AlCa2Ga3Pt4 (No. 115), neutral point defect V_Ca, 30-atom cell | rev-vdW-DF2 | electronic density of states near the Fermi level (within about 0.4 eV) 0.411 states/eV per atom
Cl8K2NaPb2 (No. 2) | PBEsol (remark: doubtful: it relaxed to a cell whose proportions differ from the given one's by over 8%) | electronic density of states near the Fermi level (within about 0.4 eV) 0.303 states/eV per atom | excess enthalpy over a mechanical mixture of P-1 K3Pb2Cl8 and P-1 Na3Pb2Cl8 -3.563 meV per atom
A15 SiW3, point defect Ge_Si, 25% Ge | WC | electronic density of states near the Fermi level (within about 0.4 eV) 0.434 states/eV per atom
Ca3HfPd4 (No. 123) | OFR2 (remark: doubtful) | electronic density of states near the Fermi level (within about 0.4 eV) 0.501 states/eV per atom
AgPd2W (No. 123), point defect Au_Ag, 12.5% Au | AM05 | electronic density of states near the Fermi level (within about 0.4 eV) 0.547 states/eV per atom
TaTi3Si2Ge2 (Pmm2) | r²SCAN | electronic density of states near the Fermi level (within about 0.4 eV) 0.514 states/eV per atom
CaCu2Sr2 (No. 127) | r²SCAN | electronic density of states near the Fermi level (within about 0.4 eV) 0.623 states/eV per atom
GeS2Sc3 (No. 164) | PBEsol | electronic density of states near the Fermi level (within about 0.4 eV) 0.472 states/eV per atom | Voigt–Reuss–Hill shear modulus 53.69 GPa | Hill Young's modulus EH 135.4 GPa | elastic modulus C11 155.3 GPa | elastic modulus C12 54.15 GPa | elastic modulus C13 71.23 GPa
Co3Cu3Te8 (No. 166), neutral point defect Cu_Te (next to 2 Co and 2 Cu), 28-atom cell | LDA | electronic density of states near the Fermi level (within about 0.4 eV) 0.569 states/eV per atom
AsGa5InN5 (No. 8), point defect Sn_Ga (site 2 of 5), 1 in 15 | r2SCAN+D3(BJ)+SOC | electronic density of states near the Fermi level (within about 0.4 eV) 0.068 states/eV per atom
HfPt9Sc2 (No. 123), neutral point defect V_Pt (site 4 of 4), 24-atom cell | r²SCAN | electronic density of states near the Fermi level (within about 0.4 eV) 0.488 states/eV per atom
AlRu4Ti3 (No. 47), neutral point defect V_Ti (14-fold site), 32-atom cell | r²SCAN | electronic density of states near the Fermi level (within about 0.4 eV) 0.538 states/eV per atom
Au4Yb (No. 12) | r2SCAN+D4 (remark: doubtful: the average over energy may be far from the value at the Fermi level itself, and can even change the other way) | electronic density of states near the Fermi level (within about 0.4 eV) 3.075 states/eV per atom
VIn15 (C2), far pair | r²SCAN | electronic density of states near the Fermi level (within about 0.4 eV) 0.480 states/eV per atom | DOS spin polarization near EF 10.15 % | total spin moment per cell 6.741 μ_B | maximum local spin moment 3.083 μ_B
MoSn5 (No. 140) | MVS | electronic density of states near the Fermi level (within about 0.4 eV) 0.150 states/eV per atom
Fe3NiZr2 (No. 166) | PBEsol (remark: not the ground state) | electronic density of states near the Fermi level (within about 0.4 eV) 1.131 states/eV per atom | DOS spin polarization near EF -11.08 % | maximum local spin moment 1.263 μ_B